DFT results

When tetragonal Ga₄Co₃Mn in P4/mmm is calculated with PBEsol, the min. optical phonon freq. at Γ (imag. as negative) is 91.79 cm-1.
We ran PBEsol on tetragonal Al₈In in I4/mmm and found that its min. optical phonon freq. at Γ (imag. as negative) is 83.58 cm-1.
We ran PBEsol on RbKPt2O4 in Amm2 and found that its min. optical phonon freq. at Γ (imag. as negative) is 65.11 cm-1.
When tetragonal RuMoNb₆ in I4/mmm is calculated with PBEsol, the min. optical phonon freq. at Γ (imag. as negative) is 138.8 cm-1.